Calculated properties

With r²SCAN, we obtain for HfTiVMoO8 in P2, monoclinic a mean density of states in a window of roughly ±0.4 eV centred on EF of 0.385 states/eV per atom, a degree of spin polarisation around EF of 95.06 % and a largest on-site spin moment of 1.591 μB.
Calculations on rock-salt YSb in Fm-3m with PBE yield a mean density of states in a window of roughly ±0.4 eV centred on EF of 0.159 states/eV per atom.
Calculations on Ag substituting for Ru in TiRu2Al in P4/mmm (25% Ag) with PW91 yield a mean density of states in a window of roughly ±0.4 eV centred on EF of 0.376 states/eV per atom.
With PBEsol, we obtain for an Ag-for-Ni substitution (Ag_Ni) in NiZnSb in F-43m, cubic (1 in 8) a mean density of states in a window of roughly ±0.4 eV centred on EF of 0.341 states/eV per atom.
Calculations on a N-for-B substitution (N_B) in Ti3B2Si in P6_3/mmc, hexagonal (25% N) with SCAN yield a mean density of states in a window of roughly ±0.4 eV centred on EF of 0.436 states/eV per atom.
Calculations on Al2Cu in P-3m1 (under +2% of biaxial strain in the (0001) plane ({111} on the underlying cubic axes)) with SCAN (remark: doubtful) yield a mean density of states in a window of roughly ±0.4 eV centred on EF of 0.287 states/eV per atom.
Calculations on Sn substituting for Ti (site 1 of 2) in Ti2HfCN2 in Imm2 (1 in 10) with r²SCAN yield a mean density of states in a window of roughly ±0.4 eV centred on EF of 0.325 states/eV per atom.
Calculations on a neutral Te vacancy in PtSeTe in P3m1 (27-atom cell) with PBE yield a mean density of states in a window of roughly ±0.4 eV centred on EF of 0.392 states/eV per atom.
Calculations on ScZr3N in Cmcm with PBE (remark: doubtful: the average over energy may be far from the value at the Fermi level itself, and can even change the other way) yield a mean density of states in a window of roughly ±0.4 eV centred on EF of 0.734 states/eV per atom.
Calculations on Nb6AlSb in Pm-3 with PBEsol (remark: doubtful) yield a mean density of states in a window of roughly ±0.4 eV centred on EF of 1.039 states/eV per atom.
With PBE, we obtain for HfZr2N3 in P2_1/m, monoclinic a mean density of states in a window of roughly ±0.4 eV centred on EF of 0.312 states/eV per atom.
Calculations on Ti2VCN2 in P3m1, trigonal with LDA yield a mean density of states in a window of roughly ±0.4 eV centred on EF of 0.449 states/eV per atom.
With LDA, we obtain for a Zn-for-Ni substitution (Zn_Ni) (site 1 of 3) in Co2PdNi3 in P3m1, trigonal (under -3% of biaxial strain in the (0001) plane, 16.7% Zn) a mean density of states in a window of roughly ±0.4 eV centred on EF of 1.167 states/eV per atom, a degree of spin polarisation around EF of -54.43 %, a total magnetic moment per cell of 9.512 μB and a largest on-site spin moment of 1.683 μB.
With AM05, we obtain for a neutral vacancy on the Si sublattice (V_Si) (next to 1 Mo, 3 Nb, 9 Si and 1 Ti) in TiNb2MoSi8 in C222, orthorhombic (24-atom cell) a mean density of states in a window of roughly ±0.4 eV centred on EF of 0.388 states/eV per atom.
With PBE, we obtain for a Pb-for-Nb substitution (Pb_Nb) in VNbCN in P3m1, trigonal (25% Pb) a mean density of states in a window of roughly ±0.4 eV centred on EF of 0.512 states/eV per atom.
With PBEsol, we obtain for a neutral vacancy on the Al sublattice (V_Al) (8-fold site) in Ru2CoNiAl4 in R-3m, rhombohedral (32-atom cell) a mean density of states in a window of roughly ±0.4 eV centred on EF of 0.417 states/eV per atom.